Simulation summary

[RuO₂(C₂H₃O₂)(OH)(H₂O)] species in an aqueous medium, trigonal bipyramidal, triplet, ligand bound by 1 carboxyl O; ligand, in any protonation state: acetate by ωB97M-V/SMD//B3LYP-D4 with no outer waters → intrinsic atomic orbital partial charge on ruthenium 1.78 e, IAO charge on the ethanoate ligand -0.51 e, mean intrinsic atomic orbital (IAO) charge per oxo group -0.53 e, net charge of the coordinated OH group in the intrinsic atomic orbital basis -0.41 e, IAO charge on the water ligand 0.21 e, most positive H atomic charge (IAO) 0.452 e